Computed values

| crystal | symmetry | case | method | remark | result |
|---|---|---|---|---|---|
| ordered GeS0.25Se0.75 | P21/m | two-dimensional (2D) nanosheet, 1 layer | rVV10 | - | CBM depth below vacuum 3.49 eV |
| TiCo2Ni | P4/mmm | neutral Co vacancy, 32-atom cell | r2SCAN+rVV10 | doubtful | electronic density of states near the Fermi level (within about 0.4 eV) 0.543 states/eV per atom; spin polarization around the Fermi energy -80.12 %; total magnetic moment per cell 13.19 μB; max. atomic spin moment ms 1.414 μB |
| ordered Hg0.6Zn0.4Se | Cm | silver-on-mercury substitution (Ag_Hg) (site 2 of 3), 1 in 9 | r2SCAN | - | cell length a 7.242 angstrom; unit cell dimension b 4.183 angstrom; c 17.60 angstrom; avg. dopant–NN distance (4 neighbors) 2.577 angstrom; volumetric strain based on volume per atom -1.226 % |
| Al6NAsSb4 | C2 | neutral Sb vacancy (site 4 of 4), 36-atom cell, from the pure elements | PBEsol+D3(BJ) | doubtful: it includes the strain energy of another functional's geometry | formation enthalpy 2.53 eV |
| H6Cu3NiO6Cl2 | R-3m | neutral Ar interstitial, 36-atom cell | PBEsol+DMFT | - | max. long-lived d moment (PM state) 1.878 μB; largest equal-time local magnetic moment of any d shell 1.911 μB |
| Al6Ag | R-3m | (11-20) slab, 5.7 Å film | PBEsol | - | work function φ 4.26 eV |
| PtRhGe | F-43m | (110) slab, 4.1 Å film | r2SCAN+SOC | - | surface energy σ 1.79 J/m² |
| Sc5Al3 | P4/mmm | (110) surface, 11.0 Å film | LDA | - | calculated electronic band gap 0.00 eV |
| BiGaIr2Nb2 | Fdd2 | osmium-on-iridium substitution (Os_Ir), 1 in 8 | r2SCAN | - | cell length a 8.746 angstrom; unit cell dimension b 8.742 angstrom; c 12.29 angstrom; avg. dopant–NN distance (8 neighbors) 2.659 angstrom; volumetric strain based on volume per atom 0.116 % |
| PbSn4Se5S | C2/m | - | PBEsol | - | electronic density of states near the Fermi level (within about 0.4 eV) 0.402 states/eV per atom; mixing energy relative to Sn5Se5S and Pb5Se5S in the C2/m structure -11.96 meV atom⁻¹ |
| Ti5HfC3 | C2/m | neutral carbon vacancy (V_C) (site 4 of 4), 36-atom cell | r2SCAN | - | electronic density of states near the Fermi level (within about 0.4 eV) 0.665 states/eV per atom |
| Ta2Pd | P4/nmm | - | HSE06 | - | electronic density of states near the Fermi level (within about 0.4 eV) 0.633 states/eV per atom |
| MgIn2 | Cm | (010) surface, 6.7 Å film | PBEsol | - | electronic density of states near the Fermi level (within about 0.2 eV) 0.455 states/eV per atom |
| VBaS2O8 | R-3 | neutral sulfur vacancy (Vac_S), 36-atom cell | r2SCAN0 | - | calculated widest DOS gap near the Fermi level EF 4.147 eV; calculated gap between the highest occupied and lowest unoccupied levels 4.147 eV; total magnetic moment per cell 3 μB; max. atomic spin moment ms 0.835 μB |
| NbYO4 | I41/amd | - | LAK | - | electron band mass 1.00 mₑ |
| OsCs2O2Cl4 | I4/mmm | sulfur-on-chlorine substitution (S_Cl), 25% S | HSE06 | doubtful | cell length a 7.340 angstrom; c 10.25 angstrom; volumetric strain based on volume per atom 0.208 % |